{"formula": "bare Cu(111) versus amorphous HfO2 with 6.7 OH per nm²", "case": "initial uptake of bis(cyclopentadienyl)dimethylhafnium with no inhibitor, precursor at 10 Pa", "xc": "transition-state theory on optB88-vdW//r²SCAN+rVV10 (no better than guessing on published processes)", "remark": "r2SCAN+rVV10 missed its lab check on sticking probabilities; first steps on ideal surfaces, not a film's selectivity; one patch of a glass that a learned potential made; the limits are for a further step that takes 1 s or no time; this approach missed its lab check on selectivity; uptake on Cu(111) may be too high", "lower bound on log10 of the ratio of uptake rates, Cu(111) to HfO2, at 150 °C": -11.8, "lower bound on log10 of the ratio of uptake rates, Cu(111) to HfO2, at 250 °C": -8.4, "lower bound on log10 of the ratio of uptake rates, Cu(111) to HfO2, at 350 °C": -7.0, "upper bound on log10 of the uptake-rate ratio, Cu(111) to HfO2, at 150 °C": -4.6, "upper bound on log10 of the uptake-rate ratio, Cu(111) to HfO2, at 250 °C": -3.6, "upper bound on log10 of the uptake-rate ratio, Cu(111) to HfO2, at 350 °C": -2.9}